Computed values

We ran PBEsol on rescaled r2SCAN geometries on a free-standing 0.92 nm diameter [111] nanowire of Ir [Fm-3m] (31 atoms per repeat, 300 K, current along the wire) (remark: not checked against measurements; a lower magnetic state may have been missed; functionals differ widely on its moments) and found that its ballistic Landauer conductance is 6.22 G₀, its ballistic Landauer conductance per cross-sectional area G/A is 0.733 ×10¹⁵ S/m², its ballistic conductance per unit area normalised by its bulk value is 0.380, its bulk-normalized conductivity (CRTA, same τ as bulk) is 0.0868 and its majority-spin fraction of the ballistic conductance is 60 %.
When the gas-phase reaction ZrI4 + H2S → ZrI3(SH) + HI is calculated with transition-state theory on r2SCAN-D4//PBE0-D3(BJ) (remark: not checked against measurements; the barrier from the reactants' complex may be much higher), the log10(k′/s⁻¹), with k′ the pseudo-first-order rate constant at 100 Pa co-reactant and 200 °C is -2.7, the log10(k′/s⁻¹), with k′ the pseudo-first-order rate constant at 100 Pa co-reactant and 300 °C is -1.6 and the log10(k′/s⁻¹), with k′ the pseudo-first-order rate constant at 100 Pa co-reactant and 400 °C is -0.8.
We ran DFT-PBEsol on anatase TiO₂ co-doped with 1 La substituting for Ti and 1 interstitial H per 16 formula units (lowest arrangement found, stress-free) (remark: the same calculation in r2SCAN+rVV10 missed its lab check; the rutile cell is partly reconstructed; the rutile cell can't hold a distortion that may lower it; these methods wrongly put other TiO2 phases below rutile) and found that its E_rel (rutile reference) is -58.8 meV per formula unit.
We ran rev-vdW-DF2 on NO adsorbed on Al-terminated θ-CuAl₂(001) (1.46 nm² cell) (remark: not checked against measurements; the surface itself rearranges; lies above a mixture of thinner and denser layers in rev-vdW-DF2) and found that its E_ads per adsorbate at 4.1 nm⁻² (average, negative = bound) is -3.78 eV.